First-principles data

Compound; Theory; Remark; Result
TiCu2Al contact on Si(100); r2SCAN; -; specific interfacial energy 1.02 J m⁻²
Ir contact on 6H-SiC(0001); r2SCAN; -; specific interfacial energy -0.06 J m⁻²
trigonal Sc2C(01-11)/rhombohedral KLaTe2(01-12); r²SCAN+rVV10; this method failed a lab check: work of separation; interface separation energy 0.94 J m⁻²
chalcopyrite AgGaTe2(101)/trigonal Si3N4(10-10); r²SCAN+rVV10; -; "interface separation energy 1.14 J m⁻²; minimum distance across the interface d_min 1.85 Å; interface dipole -0.10 eV"
film of cubic SrS(100) on hexagonal CdSe(10-10); r²SCAN+rVV10 with HSE06 band edges; -; "VBO (SrS relative to CdSe) -0.78 eV; CBO (SrS relative to CdSe) 1.18 eV"
Ru2Si contact on AlGaN2(10-10); r2SCAN; -; specific interfacial energy 2.00 J m⁻²
monolayer GaS in contact with Sn(101); r²SCAN+rVV10; -; "unrelaxed interfacial cleavage energy 0.279 J m⁻²; monolayer–substrate separation 3.377 Å; WF of the contact 4.117 eV; vacuum-level shift ΔE_vac upon sheet adsorption -0.007 eV"
I4/mmm Pt2Si(101) on P4/nmm ZrSiSe(001); r²SCAN+rVV10; -; "interface separation energy 0.88 J m⁻²; minimum distance across the interface d_min 2.50 Å; interfacial contact potential 0.29 eV"